First-principles data

An atomically thin sheet of PdPt2SeS5 was studied in r2SCAN meta-GGA (remark: doubtful), where its conduction band minimum below the vacuum level equals 4.95 eV. A (100)-oriented surface of tetragonal ordered Mg0.5Zn0.5F2 (P-42_1m) (9.5 Å film) was studied in DFT (PBEsol), where its conduction band minimum below the vacuum level equals 3.87 eV. A (110)-oriented surface of rutile (titanium(IV) oxide) (13.1 Å film) was studied in TPSS, where its conduction band minimum below the vacuum level equals 5.25 eV. As measured, TiO2 (rutile, P42/mnm) has an electron affinity of 3.9 eV (approximate). A sheet of 1T-HfS2 (P-3m1) (3 layers) was studied in HSE06@PBE, where its conduction band minimum below the vacuum level equals 4.85 eV. A (010)-oriented surface of orthorhombic germanium(IV) selenide (Fdd2) (15.7 Å film) was studied in DFT (PBEsol), where its conduction band minimum below the vacuum level equals 4.51 eV. A (11-20)-oriented surface of B4 magnesium monoxide (6.6 Å film) was studied in r2SCAN meta-GGA, where its conduction band minimum below the vacuum level equals 2.16 eV. In the lab, MgO (rocksalt, Fm-3m) shows an electron affinity of 0.85 eV (300 K). An atomically thin sheet of monoclinic HfSnSe4 (C2/m) (1 layer) was studied in vdW-DF-C09, where its conduction band minimum below the vacuum level equals 5.29 eV. An atomically thin sheet of HfZrSe2S2 was studied in HSE06 hybrid DFT, where its conduction band minimum below the vacuum level equals 5.07 eV. Within r2SCAN+rVV10, a sheet of ZrSSe (P-3m1) (2 layers) is found to have a conduction band minimum below the vacuum level of 5.82 eV. Within B3LYP, a (110)-oriented surface of tetragonal ordered Mg0.6Zn0.4O (I4/mmm) (4.2 Å film) is found to have a conduction band minimum below the vacuum level of 2.09 eV. Within RPBE, a (100) film of ZrO2 (about 8 Å thick, with Se for the outermost O) is found to have a conduction band minimum below the vacuum level of 4.36 eV. A (100)-oriented surface of orthorhombic B3NP2 (Imm2) (6.0 Å film) was studied in LAK, where its conduction band minimum below the vacuum level equals 4.42 eV. An atomically thin sheet of rhombohedral scandium sesquitelluride (R-3m) (3 layers) was studied in r2SCAN+rVV10, where its conduction band minimum below the vacuum level equals 4.95 eV. A (010)-oriented surface of monoclinic MgCd2SeTe2 (Cm) (9.0 Å film) was studied in DFT (PBE), where its conduction band minimum below the vacuum level equals 3.84 eV. The (10-10) surface of hexagonal InGaO3 (P63/mmc) (5.8 Å film) was studied in DFT (PBEsol), where its conduction band minimum below the vacuum level equals 5.00 eV. Within PBE0@PBE, a (11-20)-oriented surface of rhombohedral sodium metaniobate (R3c) (5.5 Å film) is found to have a conduction band minimum below the vacuum level of 1.48 eV. Within r2SCAN+D3(BJ), a (110)-oriented surface of chalcopyrite BeSnP2 (9.5 Å film) is found to have a conduction band minimum below the vacuum level of 4.72 eV. Within DFT-LDA, a (110)-oriented surface of orthorhombic ordered PbTe0.5Se0.5 (Pmc2_1) (6.4 Å film) is found to have a conduction band minimum below the vacuum level of 3.85 eV. Within DFT (PBE), a (100)-oriented surface of orthorhombic CdMnS2 (Pmn2_1) (8.2 Å film) is found to have a conduction band minimum below the vacuum level of 4.15 eV. Within PBE0@PBE, the (010) surface of GeSi2N4 (P21/m) (7.4 Å film) is found to have a conduction band minimum below the vacuum level of 4.10 eV. The (100) surface of SrZrO3 (Pnma) (11.6 Å film) was studied in r2SCAN meta-GGA, where its conduction band minimum below the vacuum level equals 1.99 eV. An atomically thin sheet of rhombohedral WSeTe (R3m) (2 layers) was studied in PBE0@PBE (remark: doubtful), where its conduction band minimum below the vacuum level equals 3.95 eV. A (010)-oriented surface of monoclinic PtGeO3 (Cc) (5.9 Å film) was studied in DFT (PBEsol), where its conduction band minimum below the vacuum level equals 5.57 eV. An atomically thin sheet of zirconium trisulphide was studied in r2SCAN meta-GGA, where its conduction band minimum below the vacuum level equals 4.78 eV. Within revTPSS, the (100) surface of NaBiS2 (Fdd2) (8.1 Å film) is found to have a conduction band minimum below the vacuum level of 3.00 eV. Within DFT (PBEsol), a (10-10) slab of indium mononitride (about 12 Å thick) is found to have a conduction band minimum below the vacuum level of 4.97 eV. A (11-20)-oriented surface of α-germanium(II) telluride (16.9 Å film) was studied in r2SCAN meta-GGA, where its conduction band minimum below the vacuum level equals 4.09 eV. In experiments on GeTe (R3m), the electron affinity is 4.2 eV (2e+20 carriers per cm³, from Al-Al2O3-GeTe junction, tunnelling). A (100)-oriented surface of orthorhombic Ga3NAs2 (Imm2) (5.7 Å film) was studied in DFT (PBE), where its conduction band minimum below the vacuum level equals 4.40 eV. Within r2SCAN+rVV10, an atomically thin sheet of monoclinic InTeI (P2_1/c) (2 layers) is found to have a conduction band minimum below the vacuum level of 4.56 eV. A (110)-oriented surface of tetragonal hafnium(IV) silicate (I4_1/amd) (9.4 Å film) was studied in AM05 (remark: doubtful: the pseudopotential, basis or grid may have caused an error), where its conduction band minimum below the vacuum level equals 4.24 eV. A (010)-oriented surface of monoclinic GaAl5P2As4 (Cm) (18.0 Å film) was studied in PBEsol+D3(BJ), where its conduction band minimum below the vacuum level equals 4.40 eV. Within r2SCAN meta-GGA, the (100) surface of InI (Cmcm) (9.5 Å film) is found to have a conduction band minimum below the vacuum level of 3.37 eV.